[r2SCAN] TaRuIrCo [Pmmm]: volume = 14 Å³/atom
[r2SCAN] K2TlInCl8 [I-4], at 1 GPa: volume = 29 Å³/atom
[HSE06+BSE] niobium dioxyfluoride (NbO2F) [Imma]: binding energy of the lowest direct exciton = 0.445 eV, energy of the lowest bright exciton = 3.022 eV, refractive index at 589 nm with excitons = 2.359
[PBEsol] Pd3InC [Pm-3m]: formation energy = 0.0 eV/atom
[PBEsol] LaTiBN [P4/nmm], lattice fixed to that of LaRuBN: density of states within about 0.2 eV of the Fermi level = 0.960 states/eV per atom
[PBEsol] Hf2PdSb3 [P-4m2]: phonon-limited resistivity at 300 K = 41 μΩ cm
[HSE06] SrMg2Bi2 [I4/mmm], (001) plane strained biaxially by +2%: strain normal to the (001) plane = -0.949 %
[r2SCAN] AgSnGaF6 [P3]: volume = 14 Å³/atom
[SOGGA] Mg3Er [Fm-3m]: formation energy = -0.1 eV/atom
[r2SCAN] AuCu2Zn [I-4m2]: lattice constant a = 3.780 Å, lattice constant c = 7.576 Å, density = 11.95 g/cm³, mean distance to the nearest neighbour = 2.673 Å
[PBEsol] Ga2Al2Te3SSe2 [P1]: highest zone-centre vibration of the computed cell = 450.4 cm⁻¹, energy of mixing from GaAlS2Se and GaAlTe2Se in the Cm structure = 12.18 meV/atom
[PBE0-1/3] Ba2Zn2AsSbF2 [P4mm], under uniaxial strain of -1% in the [100] direction: calculated smallest direct gap = 1.693 eV
[r²SCAN+SOC] La2CuAl3 [Cm]: volume = 23 Å³/atom
[LDA] titanium digermanide (TiGe2) [I4/mmm]: density of states within about 0.2 eV of the Fermi level = 0.902 states/eV per atom, mean Fermi velocity = 4.263 10⁵ m/s
[HSE06] Mg2EuAs2 [P-3m1] (remark: without LO-TO splitting): highest zone-center phonon frequency = 270 cm-1
[evGW0@PBEsol] MgCd2SeTe2 [Cm]: calculated smallest direct gap = 1.907 eV
[MACE-MPA-0 (machine-learned potential)] CaAcGaO4 [I4mm]: lowest optical phonon at the zone centre (negative if imaginary) = 88.06 cm⁻¹
[PBEsol] Zr4AlC2P [P-6m2]: lowest optical phonon at the zone centre (negative if imaginary) = 89.77 cm⁻¹, resistivity from phonons at 300 K (in the basal plane) = 25.08 μΩ cm, resistivity from phonons at 300 K (along c) = 124.2 μΩ cm, electron-phonon coupling constant λ = 0.448, electrons' mean free path at 300 K = 4.706 nm
[SevenNet-l3i5 (machine-learned potential)] AgZrPO5 [C2/c]: bulk modulus = 89 GPa
[LDA] WNi2Ag [P4/mmm]: formation energy = 0.1 eV/atom
[BEEF-vdW] W2IrRh [P4/mmm]: formation energy = -0.2 eV/atom
[HSE06] Nb3C2P [P6_3/mmc]: volume = 12 Å³/atom
[r2SCAN] Y2Ni2Ga [Immm], (001) plane strained biaxially by -0.75%: longest distance from Ni to its first shell of neighbours = 2.934 Å, strain normal to the (001) plane = 0.924 %
[HSE06] MoRu3Al2 [P4/mmm]: density of states within about 0.4 eV of the Fermi level = 0.352 states/eV per atom
[optB88-vdW] V2In [I4/mmm], under uniaxial strain of +1.5% in the [001] direction: volume = 16 Å³/atom
[BEEF-vdW] Ta4Cr3 [P6/mmm], uniaxial strain ∥ [0001]: +3.6%, transverse dimensions constant: density of states within about 0.2 eV of the Fermi level = 0.855 states/eV per atom, energy relative to the unstrained cell = 21.99 meV/atom, uniaxial stress, positive in tension = 12.18 GPa
[r²SCAN+D4] CsH2As [C2]: calculated smallest direct gap = 2.055 eV
[r²SCAN+rVV10] wurtzite Si0.5Ge0.5 [P6_3mc]: volume = 21 Å³/atom
[PBEsol] Na2RaSnSe4 [I-42m]: formation energy = -1.1 eV/atom
[r2SCAN] La4Ni3PtZn2 [Cm]: longitudinal speed of sound in a polycrystal = 3.600 km/s, transverse speed of sound in a polycrystal = 1.595 km/s, elastic Debye temperature = 194.2 K
[PBEsol] LaPtSn3 [I4mm]: bulk modulus = 81 GPa
[HSE06] GeBi2Te4 [R-3m], under uniaxial strain of -2.4% in the [1-100] direction: calculated band gap = 0.9 eV; vs measured: unstrained GeBi2Te4 (R-3m): band gap = 0.18 eV